DFT results

* Ga1 Mo6 Si1 (Pm-3), Nb(Mo) defect, 1 in 24: DFT (r2SCAN) cell parameter a 4.920 Å, mean distance between the dopant and its 14 nearest neighbours 2.868 Å, relative change in mean atomic volume 0.495 %